First-principles data

PBEsol predicts that PdZrF$_6$ (palladium zirconium fluoride) [R$\bar{3}$, #148] (remark: doubtful: it relaxed to a cell whose proportions differ from the given one's by over 8%) has a reflectance at 589 nm of 1.356 %, a refractive index at 589 nm of 1.263, an extinction coefficient at 589 nm of 0.015, a refractive index at 193 nm of 1.438 and an extinction coefficient at 193 nm of 0.184.
r2SCAN0 gives ScSb$_3$S$_3$Te$_3$ [Pm, #6] a computed band gap of 1.3 eV.
EAM (force field) predicts that Zr$_2$Al$_3$ intermetallic [Fdd2, #43] (-2% biaxial strain in the (001) plane) has an energy relative to the unstrained cell of 4.104 meV/atom and a mean in-plane stress, positive in tension of -1.668 GPa.
SevenNet-0 (machine-learned potential) predicts that HfW$_4$Si$_3$C$_8$ [P3m1, #156] (+1.5% biaxial strain in the (0001) plane) (remark: doubtful: it relaxed to a cell whose proportions differ from the given one's by over 8%) has an energy relative to the unstrained cell of -9.668 meV/atom and a mean in-plane stress, positive in tension of -15.03 GPa.
MS-PBEl gives La2GaAl2Sn [P-6m2] (P-6m2 order with 25% unlike pairs) a density of states within about 0.4 eV of the Fermi level of 0.455 states/eV per atom.
HSE06 gives CsZnInCl$_6$ (cesium zinc indium chloride) [P312, #149] a computed smallest direct gap of 5.272 eV and a hole mass (harmonic mean over directions) of 2.468 m_e.
r2SCAN gives Hf4BC3 [Pm-3m] (+2.4% uniaxial strain along [111]) a volume of 13 Å³ per atom.
HSEsol predicts that ScBN$_2$ [P3m1, #156] (remark: doubtful: the gap is so narrow that the bands may be crossed or inverted) has a computed band gap of 0.1 eV.
r2SCAN gives Y4Si5Ge [C2/m] (+1% uniaxial strain along [001]) a density of states within about 0.2 eV of the Fermi level of 0.259 states/eV per atom, an energy relative to the unstrained cell of 0.750 meV/atom and a uniaxial stress, positive in tension of 1.043 GPa.
HSE06+D3(BJ) gives ruthenium(III) iodide (RuI$_3$) [P6$_3$/mcm, #193] (+4.5% shear strain between [0001] and [1-100]) a computed band gap of 0.0 eV.
MVS gives Co$_2$AuSn intermetallic [P4/mmm, #123] (-1% biaxial strain in the (100) plane) a net moment of 0.6 μB per atom.
SevenNet-l3i5 (machine-learned potential) gives C$_7$H$_6$N$_2$S$_8$ [C2, #5] (remark: doubtful: it includes the strain energy of another functional's geometry) an energy of formation of 0.1 eV per atom.
GLLB-SC predicts that tungsten ditelluride (WTe$_2$) [P$\bar{6}$m2, #187] (-1.5% biaxial strain in the (0001) plane, other dimensions held) has a mean electron mass of 0.45 electron masses.
evGW0@r2SCAN gives Al$_8$N$_7$As [Fmm2, #42] a computed smallest direct gap of 2.285 eV.
HSE06 gives LuScC3N6 [R3] a lattice constant a of 6.134 Å, a lattice constant c of 14.70 Å, a density of 3.535 g/cm³ and a mean distance to the nearest neighbour of 1.404 Å.
MN12-SX gives cubic magnesium germanide (+2% uniaxial strain along [001]) a computed smallest direct gap of 1.056 eV and a median energy of the optical transitions of 2.671 eV. As measured, unstrained Mg2Ge (antifluorite, Fm-3m) has a smallest direct gap of 1.64 eV (E0 transition at k = 0, tentative assignment, electroreflectance).
PBEsol gives FrMnBi intermetallic [P4/nmm, #129] (on the lattice of FrMnSb) a largest spin moment on one atom of 3.826 μB and an orbital moment of the most magnetic element of 0.105 μB.
PET-OMat-S (machine-learned potential) predicts that AuCu$_2$In$_2$ intermetallic [I4mm, #107] has a lowest optical phonon at the zone centre (negative if imaginary) of 30.92 cm⁻¹.
HSE06 gives CuSnAs [R-3m] a computed band gap of 0.0 eV.
GW (G₀W₀@r2SCAN) gives BaPbHgO$_2$Br$_2$ [Cm, #8] a computed smallest direct gap of 4.259 eV.
PET-OMAD-S (machine-learned potential) predicts that Sr2AgBi [P4/mmm] (started as P4/mmm (form 1)) has a volume of 31 Å³ per atom.
r2SCAN predicts that AuSnSb (gold tin antimonide) [P4/nmm, #129] (remark: doubtful) has a density of states within about 0.4 eV of the Fermi level of 0.323 states/eV per atom and an energy relative to the F-43m order of 11.04 meV/atom.
HSE06 predicts that K$_2$CaTiSe$_4$ (potassium calcium titanium selenide) [P2/m, #10] has a volume of 27 Å³ per atom.
HSEsol gives Cd$_2$ZnSe$_2$Te [P3m1, #156] a computed smallest direct gap of 1.326 eV and a median energy of the optical transitions of 5.483 eV.